{"compound": "C2SSeTi8", "space_group": "C222", "method": "SCAN", "D(E) averaged from about 0.4 eV below to about 0.4 eV above EF [states/eV per atom]": 0.713, "ΔH_mix relative to Ti4CS (I-4m2) and Ti4CSe (I-4m2) [meV atom⁻¹]": -0.847}
{"compound": "S3Sb2", "space_group": "C2/m", "system": "2D sheet, 3-layer slab", "measured": "bulk S3Sb2 (Pnma): smallest direct gap 1.72 eV (single crystal, direct, optical absorption)", "method": "HSE06@PBE", "calculated lowest direct band-gap energy E_dir [eV]": 1.528}